LAK on r²SCAN geometries run on Sb-doped 3C-SiC (F-43m) with 6.25% of the Si sites substituted (3.0×10²¹ cm⁻³), periodically doped with neutral impurities, r2SCAN cell parameters from before doping, excluding SOC (remark: the same calculation in HSE06 missed its lab check) finished: calculated doping-induced band gap change between the host-like band edges = -0.124 eV
CCSD(T)//ωB97X-D3(BJ) run on gas-phase ion-pair dissociation e⁻ + GaCl2(OH2) → GaCl(OH2)⁺ + Cl⁻ + e⁻ (remark: not checked against measurements) finished: minimum energy thermochemically required for the reaction at 0 K = 7.41 eV